Simulation summary

Calculations on a silver-on-aluminum substitution in GaAl$_3$P$_4$ (P$\bar{4}$3m) (an ordered alloy, with the pure elements as reservoirs) with r²SCAN with HSE06 band edges + a polaron self-interaction correction (remark: not checked against measurements) yield a formation energy with Fermi level in mid gap of 3.35 eV and a most stable charge with Fermi level in mid gap of -1 e.

Calculations on a calcium-on-tantalum substitution in Ta$_3$N$_5$ (Cmcm) (on the 4c site with 6 N neighbours at a mean 2.08 Å, with the pure elements as reservoirs) with r²SCAN with HSE06 band edges (remark: a lower state may be missing; not checked against measurements) yield a formation energy with Fermi level in mid gap of 3.57 eV and a most stable charge with Fermi level in mid gap of -3 e.

Calculations on a selenium-on-tellurium substitution in BiSbTe$_3$ (P2/m) (an ordered alloy, on the 1e site with 2 Sb + 4 Bi neighbours at a mean 3.23 Å, with the pure elements as reservoirs) with DFT-HSE06 (remark: an unsure finite-size correction; not checked against measurements) yield a formation energy with Fermi level in mid gap of -0.21 eV, a most stable charge with Fermi level in mid gap of 0.00 e and a formation energy with Fermi level at valence band top (charge 0) of -0.21 eV.

With r²SCAN with HSE06 band edges, we obtain for a rhodium-on-aluminum substitution in Ga$_3$AlP$_4$ (P$\bar{4}$3m) (an ordered alloy, with the pure elements as reservoirs) (remark: not checked against measurements) a formation energy with Fermi level in mid gap of 2.22 eV and a most stable charge with Fermi level in mid gap of -1 e.

With rev-vdW-DF2 with HSE06 band edges, we obtain for Ni on Ti's site in Pb2ZrTiO6 (R3m) (with the pure elements as reservoirs) (remark: not checked against measurements) a formation energy with Fermi level in mid gap of 7.08 eV and a most stable charge with Fermi level in mid gap of -2 e.

Calculations on a silver interstitial defect in c-BP (with the pure elements as reservoirs) with r²SCAN with HSE06 band edges (remark: a lower state may be missing; not checked against measurements) yield a formation energy with Fermi level in mid gap of 8.03 eV and a most stable charge with Fermi level in mid gap of 1 e.

With r²SCAN with HSE06 band edges, we obtain for an oxygen-on-phosphorus substitution in InAl$_3$P$_4$ (P$\bar{4}$3m) (an ordered alloy, with the pure elements as reservoirs) (remark: not checked against measurements) a formation energy with Fermi level in mid gap of -1.52 eV and a most stable charge with Fermi level in mid gap of 1 e.

Calculations on interstitial B in zinc-blende ZnS (F-43m) (with the pure elements as reservoirs) with rev-vdW-DF2 with HSE06 band edges (remark: a lower state may be missing; not checked against measurements) yield a formation energy with Fermi level in mid gap of 4.04 eV and a most stable charge with Fermi level in mid gap of 1 e.

Calculations on Ce on Ti's site in rhombohedral BaTiO3 (R3m) (with the pure elements as reservoirs) with DFT-HSE06 (remark: a hybrid suits this metal reservoir poorly; not checked against measurements) yield a formation energy with Fermi level in mid gap of -0.05 eV, a most stable charge with Fermi level in mid gap of 0.00 e and a formation energy with Fermi level at valence band top (charge 0) of -0.05 eV.

With r²SCAN with HSE06 band edges, we obtain for a copper-on-zirconium substitution in ZrSiO$_4$ (I4$_1$/amd) (with the pure elements as reservoirs) (remark: not checked against measurements) a formation energy with Fermi level in mid gap of 10.54 eV and a most stable charge with Fermi level in mid gap of -2 e.

Calculations on a tungsten-on-aluminum substitution in Al$_8$SbAs$_7$ (F$\bar{4}$3m) (an ordered alloy, on the 16e site with 3 As + 1 Sb neighbours at a mean 2.49 Å, with the pure elements as reservoirs) with DFT-HSE06 (remark: a hybrid suits this metal reservoir poorly; not checked against measurements) yield a formation energy with Fermi level in mid gap of 3.91 eV, a most stable charge with Fermi level in mid gap of 1 e, a formation energy with Fermi level at valence band top (charge +1) of 3.08 eV and a formation energy with Fermi level at valence band top (charge 0) of 4.25 eV.

Calculations on a silver-on-aluminum substitution in InAlP$_2$ (P$\bar{4}$m2) (with the pure elements as reservoirs) with DFT-HSE06 (remark: not checked against measurements) yield a formation energy with Fermi level in mid gap of 2.89 eV, a most stable charge with Fermi level in mid gap of -2 e, a formation energy with Fermi level at valence band top (charge 0) of 3.69 eV, a formation energy with Fermi level at valence band top (charge -1) of 4.18 eV and a formation energy with Fermi level at valence band top (charge -2) of 5.16 eV.